Simulation summary

Crystal & Case & Functional & Remark & Initial-state O 1s core-level shift (CLS) from the mean O binding energy in the defect-free film [eV] & Initial-state contribution to the O 1s binding energy shift, referenced to the same atom with no defect present [eV] \\
\hline
melt-quenched amorphous InGaZnO4 (quench rate 270 K/ps) & O atom (of a hydroxyl; neighbours Ga at 1.94 Å (which has 5 O), Zn at 2.05 Å (5 O); H at 0.967 Å; 0.97 Å from the defect) at interstitial H (charge -1; as a hydroxyl; nearest metals Zn at 2.4 Å, Ga at 2.4 Å, Ga at 2.8 Å, Ga at 3.4 Å and Ga at 3.6 Å) & r2SCAN meta-GGA & not checked against measurements; a learned potential made the glass; metals trap two of the electrons, and in HSE06 such forms are almost never as stable as charge +1; includes a lasting rearrangement of the glass; without the cell's charged background, about 0.2 eV higher per unit of positive charge; with the core hole its sign may differ & 0.11 & 0.77 \\